Calculated properties

Crystal, Space group, Case, Method, Remark, Result
Bi2In4S9, #165, "substitutional Cr on the In site, site 4d at 1/3 2/3 0.02, in the growth that favours it most", r²SCAN with HSE06 band edges, further charges may be stable, formation energy with Fermi level at valence band top (charge +3) 0.51 eV; formation energy with Fermi level at valence band top (charge +1) 0.42 eV; formation energy with Fermi level at valence band top (charge 0) 0.27 eV; formation energy with Fermi level at valence band top (charge -1) 2.04 eV
GaAlO3, R32, "Al on Ga's site, in the growth that favours it most", r²SCAN with HSE06 band edges, "Its formation energy is below zero at every Fermi level, so either the crystal takes up this defect in bulk, or a competing phase that would limit it isn't listed", formation energy with Fermi level at valence band top (charge 0) -0.14 eV
xenotime yttrium phosphate, #141, "substitutional Cl on the O site, in the growth that favours it most", r²SCAN with HSE06 band edges, -, formation energy with Fermi level at valence band top (charge +1) -0.95 eV; formation energy with Fermi level at valence band top (charge 0) 3.93 eV; formation energy with Fermi level at valence band top (charge -1) 8.04 eV
sillimanite (Al2SiO5), -, "Al-on-Si antisite, in the growth that favours it most", r²SCAN with HSE06 band edges, -, formation energy with Fermi level at valence band top (charge +1) 2.34 eV; formation energy with Fermi level at valence band top (charge 0) 2.14 eV; formation energy with Fermi level at valence band top (charge -1) 3.77 eV
indium(III) selenide, #44, "substitutional Sn on the In site, in the growth that favours it most", r²SCAN+rVV10 with HSE06 band edges, further charges may be stable, formation energy with Fermi level at valence band top (charge +1) -0.09 eV; formation energy with Fermi level at valence band top (charge -1) 2.13 eV
Y3Au3Sb4, #220, "substitutional O on the Sb site, in the growth that favours it most", r²SCAN with HSE06 band edges, further charges may be stable, formation energy with Fermi level at valence band top (charge +1) 3.25 eV; formation energy with Fermi level at valence band top (charge 0) 3.81 eV; formation energy with Fermi level at valence band top (charge -1) 4.26 eV; formation energy with Fermi level at valence band top (charge -2) 5.02 eV; formation energy with Fermi level at valence band top (charge -3) 5.92 eV
barytocalcite Ba0.5Ca0.5CO3, -, "O vacancy, site 4f at 0.35 0.54 0.11, in the growth that favours it most", r²SCAN with HSE06 band edges, -, formation energy with Fermi level at valence band top (charge +2) -2.67 eV; formation energy with Fermi level at valence band top (charge +1) -0.32 eV; formation energy with Fermi level at valence band top (charge 0) 2.03 eV; formation energy with Fermi level at valence band top (charge -1) 7.44 eV; formation energy with Fermi level at valence band top (charge -2) 13.62 eV
Hg2P2Se6, C2/c, "F on Se's site, site 8f at 0.21 0.11 0.16, in the growth that favours it most", r²SCAN+rVV10 with HSE06 band edges, -, formation energy with Fermi level at valence band top (charge +1) -0.06 eV; formation energy with Fermi level at valence band top (charge -1) 2.69 eV